First-principles data

Formula  Space group  Case  Method  Magnetic moment per atom [Bohr magnetons per atom]
MnCoP  Pnma, no. 62  (010) face, 5.1 Å thick film  r²SCAN  1.35
WHfMoReSe₈  Pmm2, no. 25  -  PBE+D3(BJ)  0.01